{"formula": "Mg5AgGa4", "sg": "P4/mmm", "xc": "r2SCAN", "mean Bader basin volume (Mg) [Å³]": 6.5, "mean Bader basin volume (Ag) [Å³]": 30.5, "mean Bader basin volume (Ga) [Å³]": 30.5}